Computed values

| Compound | Case | Theory | Remark | Stable charge with the Fermi level at the VBM of amorphous InGa3Zn2O8 [e] | Stable charge with the Fermi level at the CBM of amorphous InGa3Zn2O8 [e] |
|---|---|---|---|---|---|
| Zn on Hf's site near the interface of amorphous HfO2 on amorphous InGa3Zn2O8 | 0.9 Å into the amorphous HfO2 from interface 2, at a site bonded to 6 O | TASK | one site in one model; shallow levels aren't counted | 0.00 | -2 |